First-principles data

At the r²SCAN level, a neutral Bi vacancy defect (VBi) (10-fold site) in orthorhombic Bi3Sr2 (Pnna) (40-atom cell, Bi-rich growth conditions) (remark: doubtful) shows an energy of formation of 1.11 eV.

At the optB88-vdW level, a neutral Se-on-S antisite (SeS) (site 1 of 3) in monoclinic ordered PbS0.75Se0.25 (P2/m) (32-atom supercell, elemental reference states) (remark: doubtful: it includes the strain energy of another functional's geometry) shows an energy of formation of 0.42 eV.

At the PBEsol level, a W-on-Hf substitution (WHf) (next to 6 C) in trigonal ZrHfCN (P3m1) (on 1 of 8 sublattice sites) shows a ΔE_sub of 1.29 eV.

At the vdW-DF3-opt2 level, BaRh2In (R-3m) (remark: doubtful: it includes the strain energy of another functional's geometry) shows a heat of formation of -0.30 eV per atom.

According to BEEF-vdW, a Cd-on-Au substitution (CdAu) in rhombohedral AuRh3Y2 (R-3m) (on 1 of 4 sublattice sites) (remark: doubtful: it includes the strain energy of another functional's geometry) has a ΔE_sub of 0.68 eV.

At the r²SCAN level, orthorhombic AlAg2SrSe4 (I222) shows a heat of formation of -0.98 eV per atom.

At the EAM (force field) level, tetragonal AlAgCoTi (P4mm) (remark: doubtful: it relaxed to a cell whose proportions differ from the given one's by over 8%; without LO-TO splitting) shows a top zone-centre optical mode of 277 cm⁻¹.

At the SG4 level, tetragonal Sc2Ca2Sb2P(100) (I4/mmm) (7.2 Å thick film) (remark: doubtful: it includes the strain energy of another functional's geometry) shows a surface energy of 0.76 J/m².

At the PBEsol+U level, the neutral O self-interstitial (O_i) in triclinic MnAg3P2O8 (P-1) (supercell of 42 atoms) (remark: doubtful: the run may have ended in a false, metastable or unconverged electronic or spin state) shows a net spin magnetic moment per cell of 14 μ_B.

According to HISS, rhombohedral ZnCo3(11-20) (R-3m) (7.5 Å thick film) has a calculated band gap Eg of 0.00 eV.

According to PBEsol+DMFT, tetragonal GaMn2Cr (P4/mmm) has a maximum dynamically screened moment of a d shell in the paramagnetic state of 3.376 μ_B and a largest instantaneous d-electron local moment of 3.708 μ_B.

At the LDA level, tetragonal RhNb(101) (P4/mmm) (9.1 Å thick film) (remark: doubtful: it includes the strain energy of another functional's geometry) shows a surface energy of 2.59 J/m².

According to PET-MAD-S 1.6 (machine-learned potential), monoclinic NbRb2F2Br4 (C2/m) has a bulk modulus B0 of 11 GPa.

According to r²SCAN, tetragonal AlCu6Ni (P4/mmm) has a density of electronic states g(E) within roughly 0.4 eV on either side of the Fermi level of 0.365 states/eV per atom.

According to r²SCAN, a neutral In interstitial in CsK2InCl6 (R3) (40-atom cell, from the pure elements) has an energy of formation of 0.98 eV.

According to r²SCAN, a Pb-on-Mg substitution (PbMg) (site 1 of 2) in hexagonal LaMg2 (P6_3/mmc) (on 1 of 24 sublattice sites) has a ΔE_sub of -1.14 eV.

According to WC, orthorhombic Zn6AgPt5(010) (Cmmm) (18.0 Å thick film) (remark: doubtful: it includes the strain energy of another functional's geometry) has a surface energy of 2.03 J/m².

At the SOGGA level, orthorhombic Ir5WTi6(010) (Cmmm) (6.4 Å thick film) shows a work function Φ of 4.47 eV.

At the HSE06 level, a Re-on-Ta substitution (ReTa) in M-type gadolinium tantalate (C2/c) (dopant: Re, 12.5%) (remark: doubtful) shows a calculated largest spacing between adjacent energy levels near the Fermi level of 2.525 eV.

According to PBEsol, tetragonal Rh2Ti2Y(100) (I4/mmm) (6.3 Å thick film) has a density of electronic states g(E) within roughly 0.2 eV on either side of the Fermi level of 1.254 states/eV per atom.

At the EAM (force field) level, monoclinic W4Ta2Ti (C2/m) shows a softest optical mode frequency at q = 0 (negative if unstable) of 102.6 cm⁻¹.

According to PBEsol0, monoclinic GaLaCaS4 (P2_1/m) has a calculated band gap Eg of 3.04 eV.

According to HSEsol, tetragonal TiSr4Ba2O8 (I4/mmm) has a calculated band gap Eg of 3.87 eV.

At the PBEsol level, rock-salt lanthanum monotelluride shows a bulk modulus B0 of 62 GPa. Measurements on LaTe (Fm-3m) find a bulk modulus of 60.6 GPa.

According to HSE06, the (10-10) surface of FrSnAs (P63mc) (3.7 Å film) has an E_vac − E_CBM of 2.82 eV.

According to LDA, tetragonal Al2Cu2Ca(100) (I4/mmm) (6.2 Å thick film) (remark: doubtful: it includes the strain energy of another functional's geometry) has a surface energy of 1.43 J/m².

At the r²SCAN level, rhombohedral ordered Sr0.5Ca0.5BiO3 (R3) shows an isotropic Poisson ratio (VRH) of 0.316, a longitudinal acoustic velocity (polycrystalline average) of 5.055 km s⁻¹, an isotropic aggregate VS of 2.624 km s⁻¹ and a Debye temperature ΘD from the average sound velocity of 350.9 K.

According to PBEsol, orthorhombic Ni3Co4(100) (Immm) (6.1 Å thick film) has a surface energy of 2.83 J/m².

At the HISS level, hexagonal ordered Hf2In0.5Ga0.5N(11-20) (P-6m2) (6.4 Å thick film) (remark: doubtful: it includes the strain energy of another functional's geometry) shows a surface energy of 1.93 J/m².

According to HSE06, monoclinic Ga2Cs2AsPO (Cm) has a calculated band gap Eg of 1.85 eV.

According to PBEsol, a slab model of the (001) surface of TaMgGe (thickness: approx. 14 Å, indexing: ordered cell, substitution: Al for outermost Mg) has an avg. NN distance rNN of 2.749 Å, a distance between the outermost atomic planes of 11.26 Å and a distance from a substituent to the closest unsubstituted atom of the slab of 2.806 Å.

At the r2SCAN+rVV10 level, rhombohedral Al4Co3(10-11) (R-3m) (3.4 Å thick film) shows a work function Φ of 4.10 eV.